crystal	space group	case	functional	remark	result	experiment
Ca4CdPb2	R-3m	-	DFT-r2SCAN	-	V/N 32.2 Å3/atom	-
NbMoB4	P6/mmm, #191	SL with (m, n) = (2, 2)	DFT-HSE06	doubtful: it includes the strain energy of another functional's geometry	formation energy from the elements -0.53 eV per atom	-
TaNbCo4	F-43m	1 + 1 superlattice	AM05	doubtful: it includes the strain energy of another functional's geometry	formation energy from the elements -0.27 eV per atom	-
V5Pd	P4/mmm	-	DFT-r2SCAN	doubtful: two programs disagree under PBEsol	index of refraction n for 589 nm light 3.105; extinction coefficient at 589 nm 3.720; extinction coefficient at 193 nm 2.326	-
AlB2-type TiB2	P6/mmm	-	r2SCAN+rVV10	doubtful: it includes the strain energy of another functional's geometry	formation energy from the elements -1.13 eV per atom	formation enthalpy -77.4 kcal/mol (298 K, oxygen bomb calorimetry)
LiCu2Pd2In	Imm2, #44	SL with (m, n) = (1, 1)	PET-MAD-S 1.6 (machine-learned potential)	-	formation energy from the elements -0.29 eV per atom	-
ordered CuCNSe0.5S0.5	P3m1, #156	SL with (m, n) = (1, 1)	DFT-r2SCAN	doubtful	conduction-band effective mass 1.02 m_e	-
Zn2SeS	P-4m2	3 + 3 superlattice	DFT-PBEsol	-	conduction-band effective mass 0.13 m_e	-
AgCuCdSnSe4	I-4, #82	-	DFT-PBEsol	-	V/N 25.6 Å3/atom	-
ordered NbIrSi0.5Ge0.5	P-6m2, #187	-	DFT-r2SCAN	-	crystal density 12.29 g cm⁻³; average nearest-neighbor distance 2.593 Å; a-axis length 4.271 Å; cell length c 5.741 Å; average nearest-neighbor distance around Nb (CN = 14) 2.856 Å	-
HfTiPd6	P4/mmm	1 + 1 superlattice	PET-OMat-S (machine-learned potential)	-	V/N 15.6 Å3/atom	-
Ba2FeRuO6	Fm-3m	-	PET-OMat-S (machine-learned potential)	-	polycrystalline shear modulus in the Voigt-Reuss-Hill approximation 79.29 GPa; Young's modulus (Voigt–Reuss–Hill average) 200.9 GPa; elastic stiffness coefficient c11 225.1 GPa; elastic stiffness coefficient c12 102.5 GPa; elastic stiffness coefficient c44 94.20 GPa; maximum zone-centre vibrational frequency of the computational cell 673.9 1/cm	-
HfPd3	Pm-3m	-	DFT-PBEsol	-	density of electronic states g(E) within roughly 0.4 eV on either side of the Fermi level 0.475 states/eV per atom	-
TiWCoCu	Pm, #6	-	DFT-PBEsol	-	density of electronic states g(E) within roughly 0.4 eV on either side of the Fermi level 0.814 states/eV per atom; spin polarisation near the Fermi level -2.06 %	-
Cs2MoI6	P-3m1	-	MS-PBEl	-	density of electronic states g(E) within roughly 0.4 eV on either side of the Fermi level 0.509 states/eV per atom; spin polarisation near the Fermi level 72.64 %; max. atomic spin moment ms 1.911 Bohr magnetons	-
Sc4Ru2LiCu	P4/mmm, #123	SL with (m, n) = (1, 1)	optB86b-vdW	-	density of electronic states g(E) within roughly 0.4 eV on either side of the Fermi level 0.601 states/eV per atom	-